First-principles data

Crystal & Symmetry & Case & Method & Remark & Surface energy γ [J m-2] \\
\hline
ZrWC$_{2}$ & P$\bar{6}$m2 & (11$\bar{2}$0)-oriented surface, 7.6 Å film & WC & doubtful: it includes the strain energy of another functional's geometry & 2.82 \\